Calculated properties

Q: What does HSE give for gallium tantalate (GaTaO$_4$) (Cmmm, #65) (remark: doubtful: it includes the strain energy of another functional's geometry)?
A: The formation energy is -2.54 eV per atom.

Task: estimate the vdW-DF-cx result for Y$_3$PtZn$_3$Si$_2$ (P$\bar{6}$2m, #189) (remark: doubtful: it includes the strain energy of another functional's geometry).
Answer: formation energy -0.80 eV per atom

Task: estimate the optB88-vdW result for ZrNb$_2$Te$_6$ (P$\bar{3}$1m, #162).
Answer: formation energy -0.57 eV per atom

Task: estimate the GGA-PBEsol result for Cu$_2$Sc$_2$SO$_3$ (Cm, #8).
Answer: formation energy -2.07 eV per atom

Q: What does BLYP give for Sc$_2$CuAl (Amm2, #38) (remark: doubtful: it includes the strain energy of another functional's geometry)?
A: The formation energy is -0.36 eV per atom.

Q: What does r²SCAN+SOC give for NbSi$_4$GeC$_4$ (Cm, #8) (remark: doubtful: it includes the strain energy of another functional's geometry)?
A: The formation energy is 0.08 eV per atom.

Q: What does GGA-PBEsol give for Hf$_2$Pb$_2$CGe$_3$ (Pmm2, #25)?
A: The formation energy is 0.49 eV per atom.

Q: What does LDA give for ordered Ga$_{0.6}$Al$_{0.4}$As$_{0.4}$Sb$_{0.6}$ (R3m, #160)?
A: The formation energy is -0.22 eV per atom.

Task: estimate the GGA-PBEsol result for Ag$_4$Cu$_4$Bi$_3$Sb (P$\bar{4}$3m, #215).
Answer: formation energy 0.11 eV per atom

Q: What does LDA give for Zn$_3$Se$_2$O (Cmc2$_1$, #36) (remark: doubtful: it includes the strain energy of another functional's geometry)?
A: The formation energy is -0.94 eV per atom.

Task: estimate the r²SCAN result for WAg (P4/nmm).
Answer: formation energy 0.49 eV per atom

Q: What does PET-OMat-S (machine-learned potential) give for BaNi$_2$Si (Pmmn, #59)?
A: The formation energy is -0.43 eV per atom.

Task: estimate the LDA result for scheelite scandium vanadate.
Answer: formation energy -3.24 eV per atom

Task: estimate the LAK result for Cs$_2$AgAuTe$_2$ (P$\bar{6}$m2, #187).
Answer: formation energy -0.83 eV per atom

Q: What does SCAN give for SnMgSeTe (P6$_3$mc, #186) (remark: doubtful: it includes the strain energy of another functional's geometry)?
A: The formation energy is -0.69 eV per atom.

Task: estimate the BLYP+SOC result for AuCd$_2$InS$_4$ (I$\bar{4}$2m, #121) (remark: doubtful: it includes the strain energy of another functional's geometry).
Answer: formation energy -0.48 eV per atom

Q: What does r²SCAN give for CoRu3 (C2/m)?
A: The formation energy is 0.24 eV per atom.

Task: estimate the MACE-MPA-0 (machine-learned potential) result for MgCd$_2$S$_3$ (Immm, #71).
Answer: formation energy -0.80 eV per atom

Q: What does SevenNet-l3i5 (machine-learned potential) give for InAl4PAs4 (R3m)?
A: The formation energy is -0.45 eV per atom.

Task: estimate the vdW-DF2 result for Fe2Pt (Cmmm).
Answer: formation energy -0.09 eV per atom

Task: estimate the GGA-PBEsol result for ZrPtGe (P$\bar{6}$2m, #189).
Answer: formation energy -1.01 eV per atom

Task: estimate the PET-OMAD-S (machine-learned potential) result for TiVW$_2$N$_4$ (Amm2, #38).
Answer: formation energy -1.10 eV per atom

Q: What does GGA-PBEsol give for ScBiS3 (R3c)?
A: The formation energy is -1.16 eV per atom.

Q: What does PET-MAD-S 1.6 (machine-learned potential) give for In2CuAg (Pm)?
A: The formation energy is 0.02 eV per atom.

As measured, MgMoO4 (C2/m) has a formation enthalpy of -329.9 kcal/mol (298 K).
Task: estimate the r²SCAN+D3(BJ)-ATM result for magnesium molybdate (MgMoO$_4$) (C2/c, #15).
Answer: formation energy -2.42 eV per atom

Q: What does SOGGA give for Nb$_6$NiGa (Pm$\bar{3}$, #200)?
A: The formation energy is -0.14 eV per atom.

Q: What does GGA-PBEsol give for InAl5N4P2 (P3m1)?
A: The formation energy is -0.80 eV per atom.

Q: What does HSE give for HfTi2AlC4 (Pmmm) (remark: doubtful: it includes the strain energy of another functional's geometry)?
A: The formation energy is -0.51 eV per atom.

Q: What does LDA give for Ni$_2$AuSn (Fm$\bar{3}$m, #225)?
A: The formation energy is -0.16 eV per atom.

Task: estimate the r²SCAN result for Na$_2$TiTeO$_6$ (Fm$\bar{3}$m, #225).
Answer: formation energy -2.14 eV per atom

Task: estimate the HSE result for ordered ZnSe$_{0.5}$Te$_{0.5}$ (R$\bar{3}$m, #166).
Answer: formation energy -0.39 eV per atom

Task: estimate the r²SCAN result for MnCaSe$_2$ (R$\bar{3}$m, #166) (remark: not the ground state).
Answer: formation energy -1.58 eV per atom